Task: estimate the PBEsol on HSE06 geometries result for a V(Zr) center in m-zirconium dioxide (charge -1, spin 1/2, about C1 symmetry, nucleus: Zr with 7 O at 2.04 to 2.39 Å, 3.34 Å from the atom with the most spin) (remark: the state is in doubt; the isotropic part lacks core polarization).
Answer: ⁹¹Zr dipolar hyperfine term T (A∥ = a_iso + 2T) -0.25 MHz

Q: What does HSE06 give for N on O's site next to a vacancy of O in HfZrO4 (Pc) (polar orthorhombic phase, Hf and Zr in alternate (001) planes, charge 0, spin 1/2, on the O site with 1 Hf and 2 Zr at a mean 2.11 Å and the O site with 2 Hf and 2 Zr at a mean 2.19 Å, about C1 symmetry, nucleus: Zr with 5 O at 2.04 to 2.26 Å and 1 N at 2.07 Å, 3.93 Å from the atom with the most spin) (remark: the isotropic part lacks core polarization)?
A: The ⁹¹Zr dipolar hyperfine term T (A∥ = a_iso + 2T) is -6.52 MHz.